Computed values

Within r²SCAN ΔSCF, an O atom (neighbours Ga at 1.79 Å (which has 4 O), In at 2.11 Å (5 O), In at 2.12 Å (6 O)) in In-Ga-O in the amorphous phase (In:Ga at. ratio 1:1) (defect-free, quenched sample 5) (remark: not checked against measurements; a learned potential made the glass) is found to have a core-electron binding energy shift ΔCEBE of O 1s from the O mean in the defect-free film of -0.13 eV.

The B$_{\mathrm{C}}$-Cl$_{\mathrm{C}}$ complex in 4H-SiC (space group P6$_{3}$mc, hexagonal) (4H polytype, charge +1, spin 1/2, on the hexagonal site of C and the quasi-cubic site of C, about Cs symmetry, nucleus: B with 4 Si at 1.85 to 1.94 Å, part of the defect, 5.39 Å from the atom with the most spin) was studied in HSE06 hybrid DFT, where its ¹¹B quadrupolar coupling constant C$_{Q}$ equals -0.44 MHz, its EFG asymmetry (V$_{xx}$ − V$_{yy}$)/V$_{zz}$ equals 0.16 and its N↑ − N↓ in the atom's Voronoi cell equals 0.001 electrons.

The reaction SiH4(g) → SiH3* + H* (dissociative adsorption; SiH3 goes to the Ge atom and H to the B atom) at the two atoms of one dimer (bare Ge and bare B) on clean Ge(001)-2×1 (2.56 nm² cell) was studied in transition-state theory on HSE06-D3(BJ)//r²SCAN+rVV10 (remark: r2SCAN+rVV10 missed its lab check on barriers; a higher saddle may lie on the way; the saddle covers only a later part of the step), where its common logarithm of the rate constant in s⁻¹ for going from the path's initial state over the barrier at 300 °C equals 12.0, its common logarithm of the rate constant in s⁻¹ for going from the path's initial state over the barrier at 400 °C equals 12.1 and its common logarithm of the rate constant in s⁻¹ for going from the path's initial state over the barrier at 500 °C equals 12.1.

the aqueous Si-N bond scission in Si(OSiH$_{3}$)(NH$_{2}$)$_{2}$-NHSiH$_{3}$, a silicon oxynitride cluster, by HF in the presence of HCl (3 further explicit waters, etchant at 1 mol/L, its parts already together, associative path) was studied in PBE0-D3(BJ)/SMD//B3LYP-D4 (remark: this method missed its lab check), where its Gibbs free energy of the reactant complex relative to the separated reactants at 25 °C equals -35.6 kJ mol⁻¹, its free energy of activation from the separated reactants to the first transition state at 25 °C (Si–F bond formation with 4 hydrogen transfers) equals -6.9 kJ mol⁻¹, its free energy of intermediate 1 (adduct) at 25 °C with respect to the separated reactants equals -90.4 kJ mol⁻¹, its relative free energy of TS2 at 25 °C (Si-O bond formation, separated reactants taken as zero) equals -56.5 kJ mol⁻¹, its Gibbs energy ΔG of the 2nd intermediate (addition complex) relative to the infinitely separated reactants at 25 °C equals -88.9 kJ mol⁻¹ and its relative free energy of TS3 (3 H transfers, 25 °C, isolated reactants = 0) equals -64.9 kJ mol⁻¹.

Randomly distributed substitutional Co on Ru sites in Ru (space group P6$_{3}$/mmc, hexagonal) (3.1 per 100 lattice sites, begun with parallel moments, atoms at rest, averaged over directions, two spin channels in parallel) was studied in r²SCAN + Kubo-Greenwood on PBEsol geometries (remark: the extrapolation to zero broadening is over 20% unsure; spin mixing could raise it; may be somewhat high, as the method gives the perfect crystal a resistivity too; functionals differ widely on it; this functional tends to overestimate metals' moments), where its residual resistivity ρ$_{0}$ equals 1.2 μΩ cm and its residual resistivity per unit defect concentration equals 0.38 μΩ cm per % of sites.

Within rev-vdW-DF2, the reaction Al(MeCp)I2* → AlI2* + (MeCp)* on Al-terminated D023-ZrAl3(110) is found to have an Al-C separation at the saddle point for the dissociating bond of 2.49 angstrom, a magnitude of the imaginary vibrational wavenumber at the saddle point, slab kept rigid of 30 cm-1, a net atomic Bader charges summed over the adsorbate in the transition state of -1.39 e and a ZPE difference between transition state and initial state of -0.03 eV.

a (110) superlattice of perovskite SrTiO3 and SrZrO3 (3 and 1 cation planes in turn, stress-free, space group P21, pseudocubic axes a ≤ b, single domain at 0 K and fixed strain) was studied in GGA-PBEsol (remark: the same calculation in r2SCAN+rVV10 missed its lab check; the cell is polar, so this may be a frozen ferroelectric's response; omits the quantum motion that keeps real SrTiO3 non-polar), where its ⟨ε$_{s}$⟩ equals 97.0, its cross-plane static dielectric constant κ equals 98.0, its static k-value in the a direction equals 141, its b-axis static dielectric constant equals 111 and its total (ionic + electronic) dielectric constant in the c direction equals 39.1.

a single S-for-Si substitution in the top atomic plane of the Si/Ti-terminated C54-TiSi$_{2}$(131) slab (axes a < b < c) was studied in RPBE on rescaled rev-vdW-DF2 geometries (remark: the same calculation in rev-vdW-DF2 missed its lab check on pure metals), where its formation energy of substitutional S on the Si site relative to H$_{2}$S(g) − H$_{2}$(g) and Si(s) equals -1.03 eV and its impurity segregation energy, E(this site) − E(same site type 4.6 Å deep) equals -1.33 eV.

Within PBEsol ΔSCF on r²SCAN+rVV10 geometries, a surface Ti atom (bonded to 9 Ti, and to O of the adsorbate; level with the adsorbate-free surface's top heavy atom) beside reacted iPrOH (split into C3H7O (on Ti) and H (on Ti)) on adsorbate-free Ti(0001) (coverage 0.84 per nm²) (remark: its lab check passed, but had no case like this; other products may be lower) is found to have a Ti 2p3/2 BE (vs. E$_{F}$, one-point calibration to experiment) of 453.82 eV and a Ti 2p3/2 chemical shift referenced to the substrate's own Ti 2p3/2 line of 0.09 eV.

A Zn atom (bonded to 4 O at 1.85 to 2.06 Å) in Ga-Zn-O in the amorphous phase (Ga:Zn at. ratio 2:1) (defect-free, quenched sample 3) was studied in r2SCAN meta-GGA (remark: such values missed their lab check; a learned potential made the glass), where its C_Q (e²qQ/h) of ⁶⁷Zn equals -31.7 MHz and its electric-field-gradient (EFG) asymmetry η equals 0.70.

The band of the bend of OH bonded to two Hf (the lower in wavenumber of 2 such; 3 modes per cell) at the reacting site before the step O-H* + TiCl4 → O-TiCl3* + HCl on hydroxylated monoclinic HfO2(-111), with 2.3 terminal OH and 2.3 bridging OH per nm² (1.3 nm² cell) was studied in rev-vdW-DF2 (remark: such values missed their lab check in r2SCAN+rVV10), where its harmonic freq. (intensity-weighted avg.) equals 936 cm-1.

Within harmonic transition-state theory on RPBE//rev-vdW-DF2, the reaction RuCl2(CO)3* → RuCl(CO)3* + Cl* on Al-terminated RuAl(100) precovered with 14.9 Al per nm² (1.07 nm² cell) (remark: the layer is metastable; a lower path, on which other bonds change too, may exist; may be too fast, as any rise to the separated fragments isn't counted) is found to have a log10 γ at 300 °C, γ = reaction probability per gas-surface collision of 0.0.

NH$_{2}$NH adsorbed on Mo(110) with a precoverage of 1.7 C$_{6}$H$_{6}$ nm⁻² (1.75 nm² cell) was studied in optB88-vdW//rev-vdW-DF2 (remark: the same calculation in rev-vdW-DF2 missed its lab check on clean surfaces), where its formation energy referenced to gas-phase NH$_{3}$ and H$_{2}$ equals -0.10 eV.

an extra In atom in amorphous SiOₓ with x = 1.75 (mean over cells' lowest sites) was studied in HSE06 on r²SCAN geometries (remark: not checked against measurements; the glass is a bond-switching model; a charge between them is left out, as it didn't stay on the guest), where its E(3+/+) - E$_{VBM}$ equals 0.63 eV.

Pt$_{\mathrm{Al}}$ in wurtzite AlN (charge +2, spin 1/2, about Cs symmetry, nucleus: Al with 4 N at 1.85 to 1.94 Å, 2.97 Å from the atom with the most spin, mean of 2 alike) was studied in DD-PBE0 on HSE06 geometries, where its ²⁷Al nuclear quadrupole coupling constant (NQCC) equals 8.32 MHz and its N↑ − N↓ in the atom's Voronoi cell equals 0.000 electrons.

Within r2SCAN meta-GGA, a Zn atom (bonded to 4 O at 1.92 to 2.06 Å) in amorphous phase of In-Ga-Zn-O with 2:1:2 cation stoichiometry (defect-free, quenched sample 5) (remark: such values missed their lab check; a learned potential made the glass) is found to have a C_Q (e²qQ/h) of ⁶⁷Zn of -20.2 MHz and an electric-field-gradient (EFG) asymmetry η of 0.46.

Within r²SCAN+rVV10, a substrate-free Hf$_{0.5}$Zr$_{0.5}$O$_{2}$ film with a thickness of 6 cation layers, cut parallel to the (100) plane of the polar Pca21 crystal (polar axis c, Hf and Zr in alternate planes, with 2 NH3 taken up on each face per 26 Å² cell) (remark: not checked against measurements; sensitive to the arrangement of H; the k-mesh can miss a band edge) is found to have an ionisation energy E$_{I}$ on the P+ side of 4.18 eV.

interstitial O near the a-HfO$_{2}$/a-InGa$_{3}$Zn$_{2}$O$_{8}$ interface (0.7 Å into the amorphous HfO2 from interface 1, bonded to 1 O at charge +2, bonded to 2 Hf + 2 Zn at charge -2) was studied in TASK (remark: one site in one model; the glass itself may hold the carrier; includes a wider rearrangement of the stack; not converged with the cell's size; its depth differs with its charge; the same calculation in HSE06 missed its lab check), where its (+1/0) charge transition level above the a-InGa$_{3}$Zn$_{2}$O$_{8}$ VBM equals 0.77 eV.

the aqueous reduction [Cu(C$_{8}$H$_{4}$O$_{4}$)(H$_{2}$O)$_{4}$] + e⁻ → [Cu(C$_{8}$H$_{4}$O$_{4}$)(H$_{2}$O)$_{2}$]⁻ + 2 H$_{2}$O (ligand, in any protonation state: phthalate) was studied in ωB97M-V/SMD//B3LYP-D4 with 12 explicit outer waters (remark: the method's mean absolute error on like measurements is 0.19 V), where its E°_red (vs. SHE) equals 0.04 V.

The Zr$_{\mathrm{Sc}}$-v$_{\mathrm{O}}$ complex in bixbyite Sc$_{2}$O$_{3}$ (in its lowest form at each charge) was studied in r2SCAN meta-GGA (remark: not checked against measurements), where its lowest diagonal component of the elastic dipole tensor in its principal axes, for charge state -1 and a Fermi level at the valence band edge (positive if it swells the crystal) equals 2.8 eV, its intermediate principal component of the defect elastic dipole in charge state -1, Fermi energy at the valence-band maximum, positive for a defect that expands the host equals 3.9 eV and its largest principal value of the elastic dipole tensor in charge state -1 with the Fermi level at the VBM (positive for lattice expansion) equals 7.4 eV.

a parallel bilayer of H-WTe2 on SnS2 midway between AbC AbA and AbC BcB stacking (sites lettered from the bottom, anions in capitals, strained to a common lattice) was studied in DFT-LDA (remark: not checked against measurements; rough, as the gap is nearly or fully closed), where its energy relative to AbC AbA stacking equals 16.83 meV per unit cell, its interlayer distance between facing atomic planes equals 3.185 angstrom and its electrostatic potential difference (vacuum above minus vacuum below) equals 314.9 mV.

An O atom (bonded to 2 Ga and 1 Zn; 3.58 Å from the defect) at interstitial H (charge +1; as a hydroxyl; nearest metals Ga at 2.4 Å, Zn at 2.6 Å, In at 2.7 Å, Ga at 3.2 Å and Zn at 3.3 Å) in low-density a-InGaZnO$_{4}$ model with ρ = 4.75 g·cm⁻³ was studied in LAK on r²SCAN geometries (remark: such values missed their lab check; a learned potential made the glass; includes a lasting rearrangement of the glass; the sign means little, as η is near 1), where its C_Q(¹⁷O) equals 4.12 MHz.

A Zn atom (bonded to 4 O at 1.93 to 1.99 Å) in Ga-Zn-O in the amorphous phase (Ga:Zn at. ratio 1:2) (defect-free, quenched sample 3) was studied in r2SCAN meta-GGA (remark: such values missed their lab check; a learned potential made the glass), where its C_Q (e²qQ/h) of ⁶⁷Zn equals -16.3 MHz and its electric-field-gradient (EFG) asymmetry η equals 0.82.

Within PBEsol (partly with r²SCAN force constants) + T-matrix, Na on Zn's site in wurtzite ZnO (space group P63mc) (charge -1) (remark: not checked against measurements; the defect's scattering is probably a little low; a charged defect's resonance can depend on the cell's size) is found to have a lowest resonant phonon-scattering frequency, sharp or broad, from the scattering phase shifts of 5.0 THz.